Calculated properties

Task: estimate the r2SCAN molecular dynamics result for one impact of a neutral 25 eV Ar atom on restructured variant of non-crystalline Si3N4 carrying both NH and F (incident along the normal, aimed at a point 0.1 Å from the highest Si atom, on a line that passes 0.69 Å from F 0.6 Å above the top and 0.10 Å from Si 0.8 Å below the top, slab at 0 K) (remark: one trajectory, not a mean; a learned potential made the glass).
Answer: peak recoil kinetic energy of any single F atom in the slab 12.33 eV and peak recoil kinetic energy of any single H atom in the slab 0.36 eV